Simulation summary

According to r²SCAN-D4/SMD//B3LYP-D4, silicon–carbon bond cleavage by H3PO4 under aqueous conditions for SiC or SiCO modeled as the cluster Si(OH)F2-CH2SiH3 (1 M etchant, 3 more waters treated explicitly, associative channel) (remark: this method missed its lab check; the change with temperature is unreliable) has a log10 k (Eyring, per bond, k in s⁻¹, 80 °C, 1 M etchant) of -10.4 and a log10 k (Eyring, per bond, k in s⁻¹, 160 °C, 1 M etchant) of -8.2.